Simulation summary

Q: What does MACE-MPA-0+D3(BJ) (machine-learned potential) give for InTe (Cm)?
A: The highest zone-center phonon frequency of the computed cell is 196.0 cm-1.

Q: What does BEEF-vdW give for TiCoGe (P6₃/mmc, no. 194)?
A: The softest optical mode frequency at q = 0 (negative if unstable) is 67.88 cm-1.

Q: What does r²SCAN give for PbCd₂SeTe₂ (Cm, no. 8) (+0.75% strain applied along the [010] axis)?
A: The longest Te bond length in the first coordination shell is 3.104 Å and the strain averaged over the two transverse directions is -0.259 %.

Task: estimate the r²SCAN result for Cs₂SiCl₄Br₂ (I4/mmm, no. 139) (remark: without LO-TO splitting).
Answer: ω_max(Γ) 403 cm-1

Q: What does GGA-PBEsol give for CaAuSb (P6₃mc, no. 186) (+1.2% strain applied along the [11̄00] axis)?
A: The softest optical mode frequency at q = 0 (negative if unstable) is 52.08 cm-1.

Task: estimate the SevenNet-0 (machine-learned potential) result for HfSc₃Ta₄Ga₄ (I4mm, no. 107) (-3% strain applied along the [100] axis) (remark: without LO-TO splitting).
Answer: ω_max(Γ) 216 cm-1

Q: What does r²SCAN give for ZrPd₂O₆ (P3̄1m, no. 162) (+0.5% strain applied along the [11̄00] axis)?
A: The energy relative to the unstrained structure is 0.193 meV/atom and the σ_uniaxial (tensile > 0) is 1.097 GPa.

Task: estimate the rVV10 result for CrRh₃ (Pm3̄m, no. 221).
Answer: atomic volume 14 A^3/atom